Compound; Functional; Remark; Result
fluorine incorporated in place of oxygen in an amorphous oxide of In, Ga and Zn in the atomic ratio 1:3:6; HSE06; "a learned potential made the glass; not checked against measurements; some of its traps are shallow in r2SCAN, and may ionise in a larger cell"; standard deviation over sites of the transition level (+1/-1) 0.21 eV
interstitial H in non-crystalline In-Ti oxide of metal ratio In:Ti = 5:1; HISS; "a learned potential made the glass; not checked against measurements; single trapped electrons weren't searched, and may be lower in hybrids"; standard deviation over sites of the transition level (+1/-1, counting only the hydride at -1) 0.17 eV
interstitial H in non-crystalline In-Sb oxide of metal ratio In:Sb = 5:1; HSE06 (relaxed in HSE06); "a learned potential made the glass; not checked against measurements; the RPA puts such levels lower in energy"; standard deviation over sites of the transition level (+1/-1, counting only the hydride at -1) 0.10 eV
H at an interstitial site in amorphous In-Al-Zn oxide (In:Al:Zn = 3:1:2 at. ratio); HSE06; "a learned potential made the glass; not checked against measurements; the RPA puts such levels lower in energy; some of its traps are shallow in r2SCAN, and may ionise in a larger cell"; "standard deviation over sites of the transition level (+1/-1) 0.21 eV; standard deviation over sites of the transition level (+1/-1, after any downhill hop at each charge) 0.18 eV"
interstitial H in non-crystalline In-La oxide of metal ratio In:La = 5:1; HISS; "a learned potential made the glass; not checked against measurements"; standard deviation over sites of the transition level (+1/-1, counting only the hydride at -1) 0.31 eV
interstitial H in amorphous In2O3 (in cells of 150 atoms); DD-PBE0; "a learned potential made the glass; not checked against measurements"; standard deviation over sites of the transition level (+1/-1, counting only the hydride at -1) 0.19 eV
interstitial H in amorphous In-Sn-Zn oxide (In:Sn:Zn = 3:1:2); DD-PBE0; "a learned potential made the glass; not checked against measurements; some of its traps are shallow in r2SCAN, and may ionise in a larger cell"; "standard deviation over sites of the transition level (+1/-1) 0.15 eV; standard deviation over sites of the transition level (+1/-1, after any downhill hop at each charge) 0.14 eV"
interstitial H in non-crystalline In-W oxide of metal ratio In:W = 5:1; HSE06; "a learned potential made the glass; not checked against measurements; the RPA puts such levels lower in energy; single trapped electrons weren't searched, and may be lower in hybrids"; "standard deviation over sites of the transition level (+1/-1) 0.18 eV; standard deviation over sites of the transition level (+1/-1, after any downhill hop at each charge) 0.19 eV; standard deviation over sites of the transition level (+1/-1, counting only the hydride at -1) 0.19 eV"
O vacancy with one H inside, in amorphous SnZnO (cation ratio Sn:Zn = 2:1); HSE06; "a learned potential made the glass; not checked against measurements; the RPA puts such levels lower in energy; some of its traps are shallow in r2SCAN, and may ionise in a larger cell; at some sites another trap is over 1 eV lower"; "standard deviation over sites of the transition level (+1/-1) 0.31 eV; standard deviation over sites of the transition level (+1/-1, after any downhill hop at each charge) 0.35 eV"
an O vacancy holding one H in amorphous In-Ga-Sn oxide (In:Ga:Sn = 1:1:1); HISS; "a learned potential made the glass; not checked against measurements; some of its traps are shallow in r2SCAN, and may ionise in a larger cell; at some sites another trap is over 1 eV lower"; "standard deviation over sites of the transition level (+1/-1) 0.31 eV; standard deviation over sites of the transition level (+1/-1, after any downhill hop at each charge) 0.38 eV"
interstitial H in amorphous In-Hf-Zn oxide (In:Hf:Zn = 3:1:2); r2SCAN; "a learned potential made the glass; not checked against measurements; the RPA puts such levels lower in energy"; standard deviation over sites of the transition level (+1/-1, counting only the hydride at -1) 0.18 eV
fluorine substituting for oxygen in amorphous gallium zinc oxide with Ga:Zn = 2:1; HSE06; "a learned potential made the glass; not checked against measurements"; standard deviation over sites of the transition level (+1/-1) 0.24 eV